Calculated properties

crystal & symmetry & system & method & remark & result \\
\hline
Zr5Si3 & P-31m & Ge substituting for Si, 1 in 18 & DFT-LDA & doubtful: it includes the strain energy of another functional's geometry & substitution energy 0.03 eV \\
cubic BiSnIn (110) & F4̄3m, no. 216 & 12.9 Å film & DFT-LDA & doubtful: it includes the strain energy of another functional's geometry & surface energy 0.43 J/m² \\
trigonal PbSrTeO₆ & P312, no. 149 & neutral native tellurium interstitial, 27-atom cell, from the pure elements & LAK & doubtful: it includes the strain energy of another functional's geometry & defect formation energy 2.29 eV \\
fcc Cu & - & substitutional vanadium, 6.25% V & HSE12s & - & density of states within about 0.4 eV of the Fermi level 0.247 states/eV per atom; spin polarisation near the Fermi level -2.58 %; net spin moment of the cell 2.889 μB; largest spin moment on one atom 2.502 μB \\
trigonal ordered Ta₀.₅Nb₀.₅WSe₄ & P3m1, no. 156 & neutral vacancy on the tungsten sublattice (site 1 of 2), 36-atom cell, from the pure elements & r2SCAN meta-GGA & doubtful: it includes the strain energy of another functional's geometry & defect formation energy 4.94 eV \\
Ir3B2 & Fdd2 & neutral N interstitial, 30-atom cell & r2SCAN meta-GGA & - & density of states within about 0.4 eV of the Fermi level 0.450 states/eV per atom \\
orthorhombic Ni₂CuCo₃Mn₂ & Fmmm, no. 69 & - & PBEsol+DMFT & - & computed band gap 0.00 eV \\
AgCu2Zn3 & P4/mmm & - & DFT (PBEsol) & - & lowest optical phonon at the zone centre (negative if imaginary) 80.94 cm⁻¹ \\
cubic IrRuMgGe & F4̄3m, no. 216 & - & r2SCAN meta-GGA & - & density of states within about 0.4 eV of the Fermi level 0.387 states/eV per atom \\
orthorhombic CeSI (001) & Pbca, no. 61 & 3.7 Å film & DFT (PBEsol) & - & net moment 0.33 μB per atom \\
PdY₅Te₄ & - & (110) slab, about 13 Å thick (on the ordered crystal's own axes), with Se for the outermost Te & SG4 & - & density of states within about 0.2 eV of the Fermi level 0.748 states/eV per atom \\
tetragonal Ir₂ZnSe₄ & I4₁/amd, no. 141 & antimony on the selenium site, 1 in 16 & DFT-LDA & - & substitution energy 1.10 eV \\
MnIr₂Te₆ & - & (010) slab, about 8 Å thick (on the ordered crystal's own axes), with Rh for the outermost Ir & DFT-LDA & - & net moment 0.26 μB per atom \\
hexagonal close-packed Ru & - & substitutional magnesium, 1 in 36 & DFT (PBEsol) & - & density of states within about 0.4 eV of the Fermi level 0.824 states/eV per atom \\
LaNi2Ga & R-3m & (11-20) surface, 12.4 Å film & MS-B86bl & - & computed band gap 0.00 eV \\
orthorhombic Ga₈Cu₃Pd₂ & Cmmm, no. 65 & - & PET-OMat-S (machine-learned potential) & doubtful: it relaxed to a cell whose proportions differ from the given one's by over 8% & volume 16.5 Å³ per atom \\
monoclinic CuCo₃Y₈S₄ & Cm, no. 8 & - & DFT (PBEsol) & - & computed band gap 0.00 eV \\
orthorhombic Al₃Pt (010) & Pnma, no. 62 & 11.5 Å film & v2-sregTM & - & density of states within about 0.2 eV of the Fermi level 0.293 states/eV per atom \\
GaGeSe & R-3m & sheet, 2 layers & HSE06+D3 & - & cleavage energy 0.20 J/m² \\
CaS₂O₆ & - & scandium on the calcium site in a sheet, 1 in 4 & r²SCAN+D3(BJ) & - & electron affinity 2.22 eV \\
tetragonal FeSb₂O₆ (100) & P4₂/mnm, no. 136 & 9.4 Å film & DFT (PBEsol) & doubtful & spin polarisation near the Fermi level -57.23 % \\
VCoGe & Pnma & (010) surface, 7.3 Å film & r2SCAN meta-GGA & - & surface energy 2.45 J/m² \\
In5P3As2 & R-3m & (11-20) surface, 5.8 Å film & r2SCAN meta-GGA & - & work function 4.62 eV \\
monoclinic Sc₇NaC₆ & P2₁, no. 4 & far pair & DFT (PBEsol) & - & shortest distance between the two Na atoms 4.591 Å \\